Calculated properties

- Tl2AgAlF6 in Fm-3m: DFT-r2SCAN average volume per atom 15.3 A^3/atom
- Fe4YZr in F-43m: DFT-r2SCAN optical reflectivity R at 450 nm 53 %, optical reflectivity R at 550 nm 56 %, optical reflectivity R at 633 nm 62 %, optical reflectivity R at 650 nm 62 %
- Au2BaS4Sn in C2221: r2SCAN+rVV10 shifted to the HSE06 gap index of refraction along a at a wavelength of 589 nm 3.07, refractive index n along [010] at λ = 589 nm 2.75, index of refraction for c-polarized light (589 nm) 3.08
- CoLaNi2 in R-3m: DFT-r2SCAN heat of formation -0.17 eV atom⁻¹
- AlGa8Pt6 in R-3: DFT-r2SCAN electronic DOS at the Fermi energy 0.21 per eV per atom
- CaNi2Ge in Pmmn: DFT-r2SCAN real permittivity ε′ at 633 nm -1.4, imaginary relative permittivity (2nk) at 633 nm 15
- NiPt5Zn6 in P2/m: DFT-r2SCAN optical reflectivity R at 450 nm 52 %, optical reflectivity R at 550 nm 57 %, optical reflectivity R at 633 nm 59 %, optical reflectivity R at 650 nm 60 %
- AuBi2Cs3K2 in R-3m: r2SCAN + spin-orbit coupling valence-band spin-splitting energy 0.00 meV, spin-splitting parameter α of the valence band 0.00 eV Å, spin-splitting energy ΔE (CB) 0.00 meV, CB spin-splitting coefficient α 0.00 eV Å